Calculated properties

| crystal | space group | case | method | remark | result |
|---|---|---|---|---|---|
| NbVMn2 | - | (110) film, about 10 Å thick, with Co for the outermost Mn | HSE06 | - | DOS near E_F (about ±0.2 eV) 0.371 states/eV per atom |
| MgHg4Se5 | F222 | Se-site S (SSe) (site 1 of 3), 1 out of 15 | AM05 | - | computed energy of the lowest unoccupied state relative to the highest occupied state 0.000 eV |
| AuAg(001) surface | Pmma | 20.0 Å thick film | PBEsol+D3(BJ) | doubtful: it includes the strain energy of another functional's geometry | γ_surf 1.73 J m⁻² |
| Ru2CoPtAl4 | Cmmm | neutral Pt antisite on the Ru site (PtRu), 32-atom supercell, referenced to the pure elements | HSE06 | doubtful: it includes the strain energy of another functional's geometry | E_f -1.13 eV |
| Nb2W4Mo3(0001) surface | P-3m1 | 8.2 Å thick film | r2SCAN | - | average distance from each atom to its closest neighbor 2.606 Å; distance between the top and bottom atomic planes of the slab 6.832 Å; shortest interatomic distance d_min 2.491 Å |
| ilmenite-type zinc metastannate(10-11) surface | R-3 | 13.1 Å thick film | HISS | doubtful: it includes the strain energy of another functional's geometry | γ_surf 1.89 J m⁻² |
| CaSb2O4 | C2/m | two-dimensional (2D) nanosheet, 2-layer slab | r2SCAN+rVV10 | - | conduction band minimum below the vacuum level 2.14 eV |
| SrSn5Te6 | C2/m | (010) surface, 6.7 Å film | PBEsol | doubtful | WF 4.60 eV |
| Mn2CoAl | F-43m | Co-site Re (ReCo), 1 out of 8 | r2SCAN | doubtful | net magnetic moment of the simulation cell (spin only) 62 Bohr magnetons; maximum site-projected spin moment 3.682 Bohr magnetons |
| Nb8Mn(100) surface | I4/mmm | 9.7 Å thick film | optB88-vdW | - | WF 3.33 eV |
| Ti3AuAl2(100) surface | Cmmm | 7.8 Å thick film | PBEsol | - | γ_surf 1.89 J m⁻² |
| Pd2NiSe4 | Imma | - | r2SCAN | - | lattice constant a 7.203 Å; lattice parameter b 7.418 Å; cell length c 10.38 Å |